Simulation summary

HSE06 run on O vacancy near the amorphous SiO2/β-Ga2O3(-201) interface, 1.7 Å into the β-Ga2O3 from interface 1, at a site bonded to 3 Ga (remark: one site in one model; this method missed its lab check) finished: Fermi contact coupling of 69Ga at the atom carrying the most spin, charge state +1 = 5528.7 MHz